tetragonal ordered Sn₀.₁Si₀.₄Ge₀.₅ (space group I4̄) was studied in DFT-LDA, where its C13 equals 53.09 GPa, its C33 equals 132.0 GPa, its C44 equals 65.03 GPa, its isotropic Poisson ratio (VRH) equals 0.226 and its HV (empirical estimate) equals 8.008 GPa.

Within SevenNet-l3i5 (machine-learned potential), HfTiSi4 (space group Amm2) is found to have a Voigt–Reuss–Hill shear modulus of 75.64 GPa and a Hill Young's modulus EH of 194.1 GPa.

Within rev-vdW-DF2, a freestanding sheet of monoclinic ReMoS₄ (space group C2/m) (1 layer) is found to have a vacuum work function of 4.64 eV.

monoclinic AlAsN₂O(010) (space group Cc) (5.8 Å film) was studied in HSE06@PBE, where its theoretical band-gap energy equals 3.21 eV.